DFT results

Hf2 Nb1 O8 Y1 (I-4, No. 82) (cell parameters taken from ScHf2NbO8) was studied in HSE06+BSE, where its exciton binding energy (lowest direct state) equals 0.713 eV and its refractive index at λ = 589 nm from the Bethe–Salpeter equation equals 2.270.
Within PET-MAD-S 1.6 (machine-learned potential), In3 Pd3 Pt3 Sc2 Zr1 (Imm2, No. 44) ((100) plane strained biaxially by -1%) is found to have a V/N of 17 Å³ per atom.
Within PET-OMat-S (machine-learned potential), Al3 Rh4 W1 (P4/mmm, No. 123) is found to have a lowest zone-centre optic mode frequency (negative when imaginary) of 82.44 cm-1.
WCu2Ni (P4/mmm) was studied in PBEsol, where its near-Fermi-level density of states (DOS, window half-width ≈ 0.2 eV) equals 1.384 states/eV per atom, its average Fermi velocity equals 2.415 10⁵ m/s, its elastic constant C11 equals 259.3 GPa, its elastic constant C12 equals 270.2 GPa, its elastic constant C13 equals 165.4 GPa and its elastic constant C33 equals 283.8 GPa.